Computed values

am-Ga2O3, O atom (bonded to 3 Ga; 2.73 Å from the defect) at an O vacancy holding one H (charge -1; as H on metal; the missing O was bonded to 3 Ga; nearest metals Ga at 1.6 Å, Ga at 1.6 Å, Ga at 2.1 Å, Ga at 3.3 Å and Ga at 3.4 Å); r2SCAN (remark: not checked against measurements; a learned potential made the glass; metals trap two of the electrons, and in HSE06 such forms are almost never as stable as charge +1; without the cell's charged background, about 0.2 eV higher per unit of positive charge; with the core hole its sign may differ); initial-state ΔBE(O 1s) vs. the O mean in the defect-free film: 0.04 eV; change in the atom's initial-state O 1s binding energy on introducing the defect: -0.05 eV
am-InGaZnO4, O atom (bonded to 1 In, 1 Ga and 1 Zn; to 1 In, 1 Ga and 2 Zn without the defect; 3.15 Å from the defect) at interstitial H (charge -1; as a hydroxyl; nearest metals Zn at 2.4 Å, Zn at 2.4 Å, Zn at 2.4 Å, Zn at 2.9 Å and Zn at 3.0 Å); HSE06 on r2SCAN geometries (remark: such values missed their lab check; a learned potential made the glass; metals trap two of the electrons, and in HSE06 such forms are almost never as stable as charge +1; includes a lasting rearrangement of the glass); oxygen-17 quadrupolar coupling C_Q: 5.08 MHz
interstitial H near the interface of pseudomorphic Al0.25Ga0.75N on GaN(0001), 2.7 Å into the GaN from interface 1, the Ga face, (0001), of GaN against Al0.25Ga0.75N, bonded to 1 Ga + 1 N at charge +1, bonded to 3 Ga at charge -1; TASK (remark: one site in one model; the same calculation in HSE06 missed its lab check); effective U for charge state 0: -1.90 eV
wurtzite-phase GaN (0001) layer between two grounded Hf-terminated HfN (111) contacts, 8 cation planes thick, rock-salt HfN strained to fit the film, single domain, planes counted from the interface that the polarization points away from; r2SCAN+rVV10 (remark: not checked against measurements; an interface reacted); layer-averaged cation Bader charge (cation layer 1): 0.62 e; layer-averaged cation Bader charge (cation layer 2): 1.62 e; layer-averaged cation Bader charge (cation layer 3): 1.62 e; layer-averaged cation Bader charge (cation layer 4): 1.62 e; layer-averaged cation Bader charge (cation layer 5): 1.62 e; layer-averaged cation Bader charge (cation layer 6): 1.62 e
gas-phase reaction Zr(nBu)(NMe2)3 → Zr(NMe2)3 + nBu; PBE0-D3(BJ); reactant Zr-C distance to the leaving group: 2.271 angstrom; total Wiberg-Mayer bond order to the dissociating ligand: 0.77; relaxed force constant of the breaking bond: 157 N/m; q_Bader(leaving ligand) in the reactant: -0.58 e; vertical electronic dissociation energy (unrelaxed fragments): 338 kJ mol⁻¹
amorphous GaZnO_x (Ga/Zn = 1/5), Zn atom (bonded to 4 O; 3.99 Å from the defect) at an O vacancy (charge +2; the missing O was bonded to 4 Zn; nearest metals Zn at 2.3 Å, Zn at 2.7 Å, Zn at 2.8 Å, Zn at 3.4 Å and Zn at 3.7 Å); r2SCAN (remark: not checked against measurements; a learned potential made the glass; without the cell's charged background, about 0.2 eV higher per unit of positive charge; with the core hole its sign may differ); initial-state ΔBE(Zn 1s) vs. the Zn mean in the defect-free film: -0.05 eV; change in the atom's initial-state Zn 1s binding energy on introducing the defect: -0.22 eV
pristine (101) face of TiO2 in the anatase structure, ordered monolayer of the carboxylic acid C5H10O2 (R-COOH → RCOO* + H*, R = butyl, H* on a surface anion); rev-vdW-DF2 (remark: not checked against measurements; a small difference, which magnifies errors; at one density or more, protons moved, so the layer isn't quite the equation's product); grafting energy per additional molecule between grafting densities of 3.45 and 5.17 nm⁻² (negative = favourable): -1.4 eV
gas-phase reaction ZrMe(NMe2)3 → ZrMe(NMe2)2 + NMe2; CCSD(T)//PBE0-D3(BJ) (remark: not checked against measurements); BDE_298: 385.4 kJ mol⁻¹
B_Al–Sc_Al defect pair at the (10-10) 180° domain wall in wurtzite AlN, inversion boundary IDB* with zigzag structure, defect charge state 0, located at (0.333, 0.667, 0) and (-0.333, 0.333, -0.5) of the paraelectric parent cell, periodic wall area 93 Å² per defect, wall moved without bending; r2SCAN+rVV10 (remark: not checked against measurements); overall DW propagation barrier across the defect site (easier direction): 3.241 eV; largest overall uphill energy for the domain wall to get past the defect, harder of the two directions: 3.387 eV; total barrier to moving the same area of domain wall with no defect present: 3.109 eV
ZnO, (N(O)–Al(Zn)) defect complex, charge 0, Cs symmetry, local vibrational mode: the highest of 9, shared by the defect's Al and N; r2SCAN (remark: its lab check passed, but had no case like this); isotopic shift in harmonic frequency on replacing the defect's ¹⁴N with ¹⁵N: -19.2 cm⁻¹
SiO2(101) (α-cristobalite, single SiOH: 4.9 nm⁻²), Ru atom (in HRu; bonded to H, and to 3 O of the surface) of the adsorbed product of the step O-Ru(C5H5)* + H2 → O-RuH* + CpH (earlier: RuCp2 binds at O-H and loses Cp as CpH), adsorbed at a surface density of 0.61 × 10¹⁴ per cm²; HSE06 ΔSCF on r2SCAN+rVV10 geometries (remark: not checked against measurements; the product may have lower forms; about the mean of a spin-split line; less sure for a transition metal in a compound); core-level Ru 3d5/2 binding-energy shift (relative to Ru bonded to 10 C in gaseous RuCp2): 0.83 eV
O-adsorbed NiAl(110) (θ = 4.3 O/nm², initially adsorbate-free surface), surface area of 0.92 nm² per cell; rev-vdW-DF2//r2SCAN+rVV10 (remark: r2SCAN+rVV10 missed its lab check on level shifts); vacuum level relative to the Fermi level: 5.19 eV; ΔWF vs. unmodified surface: 0.30 eV
amorphous In-Ga-Zn-O (In:Ga:Zn = 1:2:1), O atom (bonded to 2 In and 2 Ga; 3.27 Å from the defect) at an O vacancy (charge 0; the missing O was bonded to 1 In, 2 Ga and 1 Zn; nearest metals In at 1.4 Å, Ga at 1.8 Å, Zn at 2.5 Å, Ga at 2.5 Å and Ga at 3.5 Å); LAK on r2SCAN geometries (remark: such values missed their lab check; a learned potential made the glass); oxygen-17 quadrupolar coupling C_Q: -2.38 MHz
AlN (P63mc, hexagonal), ordered alloy with Sc on 1 of 4 Al sites, wurtzite, charge-neutral Al3ScN4 supercell, space group P3m1, Sc occupying entire (0001) planes, uniaxial tension along [0001], other stress components relaxed; r2SCAN; ε_trans (⊥ load, ⊥ [2-1-10]) at ε_axial = +15%: -2.0 %; ε_trans (⊥ load, ⊥ [2-1-10]) at ε_axial = +16.5%: -2.0 %; ε_trans (⊥ load, ⊥ [2-1-10]) at ε_axial = +17.5%: -2.0 %; ε_trans (⊥ load, ⊥ [2-1-10]) at ε_axial = +18.8%: -1.9 %; ε_trans (⊥ load, ⊥ [2-1-10]) at ε_axial = +20%: -1.6 %
C2H4 adsorbed on the Si-terminated TiSi(210) surface (b < c < a); optB88-vdW//rev-vdW-DF2 (remark: the same calculation in rev-vdW-DF2 missed its lab check); energy of adsorption (negative = exothermic): -0.72 eV; E_f (vs. CH4(g), H2(g)): 1.60 eV
amorphous InGaO_x (In/Ga = 1/5), O atom (neighbours Ga at 1.98 Å (which has 4 O), Ga at 2.09 Å (4 O), In at 2.14 Å (6 O), In at 2.28 Å (5 O); 2.52 Å from the defect) at an O vacancy holding two H (charge 0; as two H on metals; the missing O was bonded to 1 In and 3 Ga; nearest metals Ga at 2.1 Å, Ga at 2.1 Å, In at 2.3 Å, Ga at 2.8 Å and In at 3.5 Å); LAK on r2SCAN geometries (remark: such values missed their lab check; a learned potential made the glass); oxygen-17 quadrupolar coupling C_Q: -1.92 MHz; ηQ: 0.73
B segregant at the O-terminated Ir(111)/SiO2(0001) coincidence interface (SiO2 as α-quartz), solute coverage 1 atom per 0.83 nm², 13:4 coincidence cell, 13.9° rotation, SiO2 strained -0.4% and -0.4%; RPBE (remark: not checked against measurements; an idealized interface, with no sites tried inside the SiO2; the partner has distorted; a lower, rearranged form isn't counted); solute binding energy at the most stable site relative to an interstitial site in bulk Ir, negative if bound: -2.97 eV
Pt2Si (I4/mmm), Pt vacancy; PBEsol + transition-state theory with r2SCAN vibrations (remark: the same calculation in r2SCAN missed its lab check on diffusion in compounds); base-10 logarithm of the c-axis defect diffusivity in cm²/s at 300 °C: -17.2
Si2N2O (Cmc21, orthorhombic), point defect Al(Si), charge +1, spin 1, about C1 symmetry, nucleus: Si with 1 O at 1.60 Å and 3 N at 1.70 to 1.77 Å, 1.77 Å from the atom with the most spin, mean of 2 alike; DD-PBE0 on HSE06 geometries (remark: the isotropic part lacks core polarization); isotropic hyperfine constant a(²⁹Si): 12.8 MHz; axial component b of the ²⁹Si hyperfine tensor (A∥ = a + 2b): -0.15 MHz
isolated Os⁰–Pt⁰ atom pair, head-on impact, CM-frame energies, lowest electronic state obtained; scalar-relativistic Hartree-Fock (remark: not checked against measurements; lacks spin-orbit coupling, which matters here); distance of closest approach at 1 eV: 2.047 angstrom; distance of closest approach at 3 eV: 1.941 angstrom; distance of closest approach at 10 eV: 1.736 angstrom; distance of closest approach at 30 eV: 1.497 angstrom; distance of closest approach at 100 eV: 1.236 angstrom; distance of closest approach at 300 eV: 1.009 angstrom
H-covered 4H-SiC(000-1) with bilayer steps, apart from the reacting sites, reaction Cl* + H* → HCl(g) (recombinative desorption) at an atom of a step's edge and a top atom bonded to it (Si-Cl and C-H), A = 2.62 nm² per surface cell; r2SCAN+rVV10 (remark: the saddle may be that of another motion); transition-state interatomic distance of the Cl–H bond made in the reaction: 1.28 angstrom; transition-state interatomic distance of the C–H bond broken in the reaction: 3.77 angstrom; transition-state interatomic distance of the Si–Cl bond broken in the reaction: 3.08 angstrom; lower-bound estimate of the transition structure's imaginary frequency: 177 cm⁻¹
thermal ALD of Ir on Ir(111) from Ir(cod)Cp, then CH3CH(CH3)OH, doses: 10 Pa for 2 s then 100 Pa for 10 s, with 5 s purges, cod: 1,5-cyclooctadiene; a mean-field microkinetic model on rev-vdW-DF2 (worse than guessing on published processes) (remark: this model missed its lab check; the model has no sink for the precursor's carbon, so any that stays limits growth; no growth of Ir, with solid C favoured; that may be false, as this functional puts deposition too far uphill); net growth per cycle (GPC) of Ir at 100 °C: 0.00 atoms/nm²; net growth per cycle (GPC) of Ir at 200 °C: 0.00 atoms/nm²; net growth per cycle (GPC) of Ir at 300 °C: 0.00 atoms/nm²; net growth per cycle (GPC) of Ir at 400 °C: 0.00 atoms/nm²
In-doped AlN in the planar-constrained layered hexagonal phase (8.33% cation substitution, dopants sequentially filling neighboring (0001) planes), Al44In4N48 supercell, zero stress; r2SCAN (remark: not checked against measurements); energy relative to the wurtzite-type (B4) structure: 282.8 meV per formula unit
amorphous In-Ga-Zn oxide (In:Ga:Zn = 1:4:1), O atom (bonded to 1 In and 2 Ga; 2.84 Å from the defect) at an O vacancy (charge 0; the missing O was bonded to 1 In and 2 Ga; nearest metals Ga at 1.6 Å, Ga at 1.7 Å, In at 2.0 Å, Ga at 3.0 Å and Ga at 3.3 Å); r2SCAN (remark: such values missed their lab check; a learned potential made the glass); oxygen-17 quadrupolar coupling C_Q: 5.49 MHz; ηQ: 0.21
CH3CH(CH2)NC(CH3)N* → CH3C(N)NCH(CH2)CH2* + H* on Al/Co-terminated CoAl(110); harmonic transition-state theory on rev-vdW-DF2 (remark: this method missed its lab check on barriers); log10 kf(200 °C) in s⁻¹: 3.4; log10 kf(300 °C) in s⁻¹: 5.1; log10 kf(400 °C) in s⁻¹: 6.3; log10 of the reverse rate constant in s⁻¹ at 300 °C, per site at unit coverages: 3.6
isolated F⁰–Y⁰ atom pair, head-on impact, CM-frame energies, lowest electronic state obtained; scalar-relativistic CCSD(T) (remark: not checked against measurements); distance of closest approach at 1000 eV: 0.4469 angstrom; distance of closest approach at 3000 eV: 0.2918 angstrom
elementary step CCHCHCC* → CHCHCC* + C* on RhAl(110) with mixed Al/Rh termination; r2SCAN+rVV10//rev-vdW-DF2 (remark: the same calculation in rev-vdW-DF2 missed its lab check; the barrier may be too low, as DFT didn't follow the whole path); barrier height from the adsorbed reactant to the transition state: 1.99 eV
amorphous HfO2 film surface with an areal OH density of 6.7/nm², reaction Ru(tmm)(CO)3 → Ru(tmm)(CO)2* + CO (Ru(tmm)(CO)3 = tricarbonyl(trimethylenemethane)ruthenium) at a full inhibitor layer of acetylacetone (enol) (bound by Hacac + OH* → C5H7O2* + H2O; 3.3 per nm²), A = 1.19 nm² per cell; HSE06-D3(BJ)//r2SCAN+rVV10 (remark: not checked against measurements; from a constrained structure, not a true saddle; one patch of a glass that a learned potential made); ETS relative to the separated reactants: 3.72 eV; ETS − EIS, with the adsorbed state as initial state (IS): 4.30 eV; change in transition-state energy on inhibition, inhibited minus uninhibited, most favourable site on each surface: 3.01 eV
elementary step CHC* + * → C2* + H* on Ru(10-15); harmonic transition-state theory on r2SCAN+rVV10//rev-vdW-DF2 (remark: the same calculation in rev-vdW-DF2 missed its lab check on barriers); log10 kf(200 °C) in s⁻¹: 7.0; log10 kf(300 °C) in s⁻¹: 8.1; log10 kf(400 °C) in s⁻¹: 8.9; log10 of the reverse rate constant in s⁻¹ at 300 °C, per site at unit coverages: 6.0
the gas-phase reaction Hf(OH)3 → Hf(OH)2 + OH; a collision-limit estimate on PBE0-D3(BJ) (remark: not checked against measurements); maximum possible log10 k∞ at 200 °C, k∞ in s⁻¹: -41.0; maximum possible log10 k∞ at 300 °C, k∞ in s⁻¹: -31.0; maximum possible log10 k∞ at 400 °C, k∞ in s⁻¹: -24.0
V_O defect in amorphous In-Ga-Zn oxide, In/Ga/Zn = 4/1/1, structure 6, 174 atoms per cell; HSE06 (relaxed in HSE06) + transition-state theory with r2SCAN prefactors (remark: a learned potential made the glass; not checked against measurements; the highest saddle's energy is only estimated); log10 D (cm²/s) at 200 °C, EF at the CBM, with trapping in charge state 0: -11.2; log10 D (cm²/s) at 300 °C, EF at the CBM, with trapping in charge state 0: -9.5; log10 D (cm²/s) at 400 °C, EF at the CBM, with trapping in charge state 0: -8.4
reactant complex of the gas-phase ligand exchange MoCp(CO)2(NO) + AlCl3 → MoCl(CO)2(NO) + AlCpCl2, singlet state; PBE0-D3(BJ)//ωB97X-D3(BJ) (remark: not checked against measurements); relative enthalpy at 298 K (vs. separated reactants): -72.1 kJ mol⁻¹